According to DFT-r2SCAN, AlAsGaIn2Sb3 [P1] has a lattice parameter a of 4.406 Å, a unit-cell edge length b of 7.636 Å and a unit-cell parameter c of 7.642 Å.
At the DFT-PBEsol level, a P-on-Ge substitution (site 2 of 3) in CGeSi2 [P3m1] (1 in 9) shows a lattice parameter a of 3.412 Å, a unit-cell parameter c of 17.74 Å, a mean distance between the dopant and its 4 nearest neighbours of 2.239 Å and a relative change in mean atomic volume of 0.073 %.
According to DFT-PBEsol, an In-on-Ti substitution in lead titanium oxide [Cmm2] (under -0.5% of biaxial strain in the (110) plane, 16.7% In) has a lattice parameter a of 5.453 Å, a unit-cell edge length b of 5.570 Å, a unit-cell parameter c of 4.172 Å, a mean distance between the dopant and its 5 nearest neighbours of 2.101 Å and a relative change in mean atomic volume of 1.357 %.
At the DFT-PBEsol level, NbO8Ti3 [Cmmm] shows a lattice parameter a of 6.558 Å, a unit-cell edge length b of 6.610 Å and a unit-cell parameter c of 5.928 Å.